Simulation summary

a-SiO$_{2}$ with a surface OH coverage of 4.1 per nm², Mo(CO)6 adsorbed on a full inhibitor layer of trimethoxy(propyl)silane (bound by Si(nPr)(OMe)3 + H* → SiC5H13O2* + CH4O; 2.8 per nm²), less one molecule per cell,, surface cell area 1.45 nm² by transition-state theory on HSE06-D3(BJ)//r²SCAN+rVV10 (remark: not checked against measurements; one patch of a glass that a learned potential made; the slab has a lower form; with estimated vibrations) => k$_{B}$ T² d ln k$_{des}$/dT for molecular desorption at 250 °C 0.63 eV, log10 of the molecular desorption rate constant in s⁻¹ at 150 °C 8.8, log10 of the molecular desorption rate constant in s⁻¹ at 250 °C 10.3, log10 of the molecular desorption rate constant in s⁻¹ at 350 °C 11.3